According to r²SCAN on HSE06 geometries, hafnium on the aluminum site adjacent to yttrium on the aluminum site (HfAl–YAl) in w-AlN (charge -1, spin 1, about Cs symmetry, nucleus: Al with 4 N at 1.80 to 1.92 Å, 3.27 Å from the atom with the most spin, mean of 2 alike) has a ²⁷Al quadrupolar coupling constant of -5.16 MHz and a spin density integrated over the atom's Voronoi cell of 0.014 electrons.
According to PBEsol on HSE06 geometries, Ga on Al's site next to Hf on Al's site in θ-Al2O3 (space group C2/m) (charge 0, spin 1/2, on the Al site with 4 O at a mean 1.77 Å and the Al site with 6 O at a mean 1.93 Å, about C1 symmetry, nucleus: Al with 6 O at 1.79 to 2.01 Å, 3.06 Å from the atom with the most spin) (remark: this charge is never the stable one) has a ²⁷Al quadrupolar coupling constant of -6.52 MHz and a spin density integrated over the atom's Voronoi cell of 0.013 electrons.
According to DD-PBE0 on HSE06 geometries, aluminum on the silicon site adjacent to magnesium on the silicon site (AlSi–MgSi) in 4H-CSi (space group P6_3mc) (4H polytype, charge -1, spin 1, on the hexagonal site of Si and the quasi-cubic site of Si, about Cs symmetry, nucleus: Al with 4 C at 1.96 to 1.99 Å, part of the defect, 1.96 Å from the atom with the most spin) has a ²⁷Al quadrupolar coupling constant of 4.64 MHz and a spin density integrated over the atom's Voronoi cell of 0.012 electrons.